Compound, Space group, Method, Formation energy [eV/atom]
Sc3O4, Pm-3m, r2SCAN meta-GGA, -3.46
NiBeP, F-43m, r2SCAN meta-GGA, -0.44
Na2NiBeGa4As3, R3m, DFT (PBEsol), -0.35
Bi9Sb4As3, R3m, r²SCAN+rVV10, 0.00
Mg4RhPd, F-43m, r2SCAN meta-GGA, -0.47
MgSi12C12, P3m1, HSE06 hybrid DFT, -0.24
MnCo2Pt, P-6m2, r2SCAN meta-GGA, 0.00
NdCrB4, Cmmm, r2SCAN meta-GGA, -0.56
ZnSb2, I4_122, r²SCAN+rVV10, 0.02
TaMoO4, Cmmm, r²SCAN+U, -2.69
LiSmBi2, P4/nmm, r2SCAN meta-GGA, -0.79
Cu3Zn2Ga, P3m1, r2SCAN meta-GGA, -0.10